First-principles data

CH3CH2CH2 adsorbed on Al-terminated θ-CuAl2(001) / rev-vdW-DF2 / Bader charge on the adsorbate (net) -0.72 e / Δφ on adsorption at 1.46 nm² per adsorbate 0.04 eV / top harmonic vibrational frequency of the adsorbed species 2999 1/cm
bond-breaking step that turns adsorbed NH$_3$ into adsorbed NH$_2$ plus hydrogen adatom on Al/Sc-terminated Al$_3$Sc(111) / harmonic transition-state theory on r2SCAN+rVV10//rev-vdW-DF2 (remark: the same calculation in rev-vdW-DF2 missed its lab check on barriers) / log10 of the forward rate coefficient in s⁻¹ at 200 °C 0.3 / log10 of the forward rate coefficient in s⁻¹ at 300 °C 2.3 / log10 of the forward rate coefficient in s⁻¹ at 400 °C 3.7 / log10 of the reverse rate constant in s⁻¹ at 300 °C, per site at unit coverages -2.1 / log10 of the reaction probability per gas-surface collision at 300 °C -3.7